First-principles data

[r2SCAN ΔSCF on r2SCAN+rVV10 geometries] silanol-terminated SiO2 (α-cristobalite, (101) face) with 4.9 single ≡Si–OH sites per nm², O atom (in C6H18N3O3Zr; bonded to 2 O; accepting an H bond from O) of the adsorbed product of the step O-Zr(NMe2)3* + O3 → O-Zr(NMe2)2(NMeCH2-OOOH)* (earlier: Zr(NMe2)4 binds at O-H and loses NMe2 as HNMe2), at a coverage of 0.61/nm² (remark: not checked against measurements; the product may have lower forms): initial-state part of the O 1s shift (relative to O bonded to 2 O in gaseous O3) = -4.28 eV
[r2SCAN ΔSCF on r2SCAN+rVV10 geometries] hydroxylated monoclinic HfO2(-111) surface (2.3 terminal OH/nm², 2.3 bridging OH/nm²), O atom (bonded to C, and to Hf of the surface; one of 3 alike) of intact adsorbed dicobalt hexacarbonyl tert-butylacetylene, at a coverage of 0.76/nm² (remark: its lab check passed, but had no case like this): initial-state contribution to the O 1s core-level shift relative to the substrate peak = 3.52 eV
[PBEsol ΔSCF on HSE06 geometries] amorphous La2O3 film on amorphous HfO2, O atom (bonded to 4 La at 2.25 to 3.14 Å; 6.3 Å from the defect's centre; 4.9 Å into the amorphous La2O3 from the other interface) at an O vacancy (charge +1; spin moment 1 μB; 3.5 Å into the amorphous La2O3 from the interface) in a stack (remark: atoms' shifts narrowly missed their lab check; one small model of the interface): initial-state part of the defect-induced O 1s BE shift (same atom, with vs. without the defect) = 0.07 eV, final-state relaxation contribution to the O 1s BE shift vs. the same atom with no defect = 0.00 eV
[r2SCAN ΔSCF on r2SCAN+rVV10 geometries] clean hexagonal La2O3(0001), O atom (bonded to H and C, and to La of the surface; donating an H bond to O) of intact adsorbed iPrOH, at a coverage of 0.83/nm² (remark: not checked against measurements): initial-state part of the O 1s shift (relative to O bonded to H and C in gaseous iPrOH) = 0.03 eV
[PBEsol ΔSCF on HSE06 geometries] amorphous Al2O3 film on amorphous InGaZnO4, O atom (bonded to 1 H at 0.98 Å, 1 Zn at 1.96 Å and 1 Ga at 1.99 Å; bonded to the added H; 1.7 Å into the amorphous InGaZnO4 from the interface) at Cu on Ga's site with added H (charge 0; spin moment 1 μB; 1.5 Å into the amorphous InGaZnO4 from the interface) in a stack (remark: atoms' shifts narrowly missed their lab check; one small model of the interface; includes a wider rearrangement of the stack): O 1s ΔBE (initial-state part, ref. mean BE inside a-InGaZnO4 without the defect) = 0.50 eV, core-hole screening part of the oxygen 1s XPS peak shift from the mean position inside the defect-free amorphous InGaZnO4 layer = 0.90 eV
[PBEsol ΔSCF on HSE06 geometries] HfO2 on Si(001), O atom (bonded to 2 Hf at 1.90 to 2.03 Å with an angle of 127°; 4.1 Å from the defect's centre; 2.4 Å into the amorphous HfO2 from the interface) at an O vacancy (charge +1; spin moment 1 μB; 3.2 Å into the amorphous HfO2 from the interface) in a stack (remark: atoms' shifts narrowly missed their lab check; one small model of the interface; not converged with the cell's size): O 1s ΔBE (initial-state part, ref. mean BE inside a-HfO2 without the defect) = 0.41 eV
[r2SCAN ΔSCF on r2SCAN+rVV10 geometries] TiN(111), with a full layer of NH in the places of the next N, O atom (in CH3O3S, which has no bond to the surface; bonded to S; accepting an H bond from N; one of 3 alike) of reacted MeSO3H (split into CH3O3S (with no bond to the surface) and H (on N)), coverage 1.08 per nm² (remark: not checked against measurements; an idealized termination; other products may be lower): initial-state part of the O 1s shift (relative to O bonded to S in gaseous MeSO3H, after adding the adsorbate-free surface's work function) = -2.72 eV
[r2SCAN ΔSCF on r2SCAN+rVV10 geometries] β-Si3N4(10-10) with 4.5 NH2 and 4.5 NH per nm², O atom (bonded to N and Si of the surface) of adsorbed atomic O, coverage 0.76 per nm² (remark: not checked against measurements; at best metastable, as a reacted form is lower; a bond of the surface opens): initial-state contribution to the oxygen 1s chemical shift from oxygen with 2 bonded hydrogen neighbours in H2O vapour = 0.17 eV
[PBEsol ΔSCF on HSE06 geometries] Si(001)–SiO2 interface model 2, O atom (bonded to 2 Si at 1.61 Å with an angle of 128°; 2.3 Å from the defect's centre; 0.1 Å into the amorphous SiO2 from the interface) at a regular Si-Si bond with added Cl (charge 0; spin moment 1 μB; 1.0 Å into the Si from the interface) in a stack (remark: atoms' shifts narrowly missed their lab check; one small model of the interface; the named bond stays whole, and another breaks): O 1s ΔBE (initial-state part, ref. mean BE inside a-SiO2 without the defect) = 0.02 eV, core-hole screening part of the oxygen 1s XPS peak shift from the mean position inside the defect-free amorphous SiO2 layer = -0.71 eV